Ni<sub>2</sub>In<sub>3</sub> (P-3m1), ε = +1.6% along [11-20], all other strain components zero by LDA (VWN) => electronic density of states near the Fermi level (within about 0.2 eV) 0.347 states/eV per atom
Au<sub>8</sub>Sn (I4/mmm) by GGA-PBEsol (remark: doubtful) => electronic density of states near the Fermi level (within about 0.2 eV) 0.293 states/eV per atom